Within HSE06-D3(BJ)//r2SCAN+rVV10, the reaction C4H9S* + H2 → BuSH + H* at a full inhibitor layer of butanethiol (bound by BuSH + OH* → C4H9S* + H2O; 5.6 per nm²) on Cu2O(100) with 5.6 bridging OH per nm² (a model of copper's native oxide) (1.43 nm² cell) (remark: r2SCAN+rVV10 missed its lab check on layers' densities and losses) is found to have a reaction energy from the separated reactants to the adsorbed products of 1.29 eV, an overall reaction energy, separated reactants to separated products of 1.57 eV and a desorption energy of the gaseous by-product of 0.28 eV.
Within r2SCAN, off-center substitutional Zr at the Si site in ZrSi2 [Cmcm] (Si 4c site with nearest-neighbor Si at 2.39 Å) is found to have an Ω_rel (supercell size: 216 sites) of 13.6 Å^3, a distance from the point-defect atom to the closest silicon atom of 2.77 Å, a displacement of the Zr defect atom from its site center of 0.87 Å and a net atomic charge of the Zr defect atom from Bader analysis of 0.93 e.
Within B2GP-PLYP-D3(BJ)//ωB97X-D3(BJ), the gas-phase dissociative ionization e⁻ + MoF3Cl → MoF2Cl⁺ + F + 2 e⁻ (remark: not checked against measurements) is found to have a thermochemical threshold at 0 K of 13.75 eV.
Pd2Ta [Immm] (r2SCAN-optimized geometry with lattice parameters a < b < c) was studied in r2SCAN, where its Fermi velocity averaged over the Fermi surface equals 6.01 ×10⁵ m/s.
Within ωB97M-V//ωB97X-D3(BJ), the gas-phase dissociation Ta(OMe)2⁺ → Ta(OMe)⁺ + OCH3 (remark: not checked against measurements; a ground state's spin is unsure) is found to have an energy change on dissociation at 0 K of 5.36 eV.
the gas-phase reaction Zn(acac)2 + NH3 → Zn(NH2)(acac) + Hacac (acac: acetylacetonato) was studied in r2SCAN-D4//PBE0-D3(BJ) (remark: not checked against measurements), where its ΔH_298K for the reaction equals 112.8 kJ mol⁻¹.
Within rev-vdW-DF2, Pd on Mo's site in free-standing monolayer 2H-MoSe2 (remark: such values missed their lab check) is found to have a (+1/0) charge transition level above the VBM of 0.17 eV, a (+1/0) charge transition level below the CBM of 1.32 eV, a (+1/0) charge transition level relative to the vacuum level of -5.36 eV, a (0/−1) charge transition level above the VBM of 0.99 eV, a (0/−1) charge transition level below the CBM of 0.50 eV and a (0/-1) charge transition level relative to the vacuum level of -4.54 eV.
an O2 molecule at an interstitial site in amorphous InGaZnO with an In:Ga:Zn ratio of 2:1:2 (site adjoining a void, optimized at q = 0 to O2 of spin multiplicity 3, one O with a 2.36 Å bond to Zn, the other with no M–O bond) was studied in HISS (remark: a learned potential made the glass; not checked against measurements, and a related check on crystals missed; one site in one model), where its effective U of the defect equals 0.12 eV.
Slip by 1/2[1-10] on (110) in InSb [F-43m] was studied in r2SCAN (remark: not checked against measurements), where its unstable stacking-fault energy, also relaxed sideways equals 769 mJ/m² and its fractional slip displacement at the energy maximum, with lateral as well as normal relaxation equals 0.5.
A surface Si atom (bonded to 4 Ni and Si, and to S of the adsorbate; 0.1 Å above the adsorbate-free surface's top heavy atom) beside reacted H2S (split into SH (on Si) and H (on Si)) on clean NiSi(010) surface (indexed in Pnma with b as the shortest axis) (surface coverage 0.89 nm⁻²) was studied in r2SCAN+rVV10 (remark: the thin slab distorts; the surface is metastable, as it has a lower form; other products may be lower), where its shortest Si-Ni bond distance equals 2.27 Å, its maximum bond distance r_max(Si–Ni) equals 2.43 Å, its r(Si-Si) equals 2.49 Å and its length of the Si-S bond to the adsorbed species equals 2.16 Å.
Within scalar-relativistic ωB97M-V, an isolated neutral Al–Sb atom pair (vs. Ecm, classical scattering on the repulsive part of V(r), lowest state found) (remark: not checked against measurements; the basis may hold a barely bound electron too tightly) is found to have a transport cross-section σtr at E = 3000 eV of 0.565 Å².
Within r2SCAN molecular dynamics, one impact of a neutral 25 eV Ar atom on bare Mo(110) (incident along the normal, on a line that passes 0.87 Å from Mo at the top and 0.84 Å from Mo 2.1 Å below the top, slab at 0 K, depths below the host's highest atom, negative above it) (remark: one trajectory, not a mean) is found to have a ΔPE at 151.4 fs of 10.02 eV and a ΔPE at 319.4 fs of 5.90 eV.